Simulation summary

According to LAK on r2SCAN geometries, an O atom (bonded to 1 Ga and 3 Zn; 3.01 Å from the defect) at an O vacancy (charge +2; the missing O was bonded to 1 Ga and 3 Zn; nearest metals Zn at 2.2 Å, Zn at 2.3 Å, Zn at 2.3 Å, Ga at 2.7 Å and Zn at 3.2 Å) in amorphous In-Ga-Zn-O (In:Ga:Zn = 1:1:2) (remark: such values missed their lab check; a learned potential made the glass) has an oxygen-17 quadrupolar coupling C_Q of 2.22 MHz. At the HSE06 on r2SCAN geometries level, an O atom (bonded to 2 In and 2 Zn at 1.96 to 2.27 Å) in amorphous In-Zn-O with In:Zn = 2:1 (quenched, defect-free, sample ID 5) (remark: such values missed their lab check; a learned potential made the glass) shows an oxygen-17 quadrupolar coupling C_Q of -1.92 MHz. According to HSE06 on r2SCAN geometries, an O atom (bonded to 2 In and 1 Ga; 3.26 Å from the defect) at interstitial H (charge -1; as a hydroxyl; nearest metals Ga at 2.4 Å, Zn at 2.4 Å, Ga at 2.5 Å, Ga at 2.5 Å and In at 2.8 Å) in amorphous In-Ga-Zn-O (In:Ga:Zn = 1:4:1) (remark: such values missed their lab check; a learned potential made the glass; metals trap two of the electrons, and in HSE06 such forms are almost never as stable as charge +1) has an oxygen-17 quadrupolar coupling C_Q of 4.98 MHz. At the HSE06 on r2SCAN geometries level, an O atom (bonded to 4 In; 2.99 Å from the defect) at interstitial H (charge -1; as H on metal; nearest metals Zn at 1.8 Å, In at 1.9 Å, In at 2.9 Å, In at 3.3 Å and In at 3.4 Å) in amorphous In-Ga-Zn-O (In:Ga:Zn = 10:1:1) (remark: such values missed their lab check; a learned potential made the glass; the structure isn't a minimum in HSE06; usually not the lowest form at this charge) shows an oxygen-17 quadrupolar coupling C_Q of -3.08 MHz. At the HSE06 on r2SCAN geometries level, an O atom (bonded to 3 In and 1 Ga; 3.72 Å from the defect) at an O vacancy (charge +2; the missing O was bonded to 3 In and 1 Ga; nearest metals In at 2.3 Å, Ga at 2.4 Å, In at 2.6 Å, In at 2.8 Å and In at 3.8 Å) in amorphous In-Ga oxide (In:Ga = 1:1) (remark: such values missed their lab check; a learned potential made the glass) shows an oxygen-17 quadrupolar coupling C_Q of 4.39 MHz. At the HSE06 on r2SCAN geometries level, an O atom (bonded to 2 Ga and 1 Zn; 2.74 Å from the defect) at an O vacancy (charge 0; the missing O was bonded to 3 Ga and 1 Zn; nearest metals Ga at 1.6 Å, Ga at 1.7 Å, Ga at 2.1 Å, Zn at 2.4 Å and Ga at 3.1 Å) in amorphous Ga-Zn-O with Ga:Zn = 1:2 (remark: such values missed their lab check; a learned potential made the glass) shows an oxygen-17 quadrupolar coupling C_Q of 4.87 MHz. At the HSE06 on r2SCAN geometries level, an O atom (bonded to 1 In and 3 Zn at 1.98 to 2.13 Å) (the lower in coupling of 2 such) in amorphous In-Zn-O with In:Zn = 1:5 (quenched, defect-free, sample ID 6) (remark: such values missed their lab check; a learned potential made the glass; the sign means little, as η is near 1) shows an oxygen-17 quadrupolar coupling C_Q of 1.14 MHz. At the HSE06 on r2SCAN geometries level, an O atom (bonded to 3 In and 1 Zn at 2.01 to 2.27 Å) in amorphous In-Ga-Zn oxide (In:Ga:Zn = 2:1:3) (defect-free, quenched sample 6) (remark: such values missed their lab check; a learned potential made the glass) shows an oxygen-17 quadrupolar coupling C_Q of 2.81 MHz.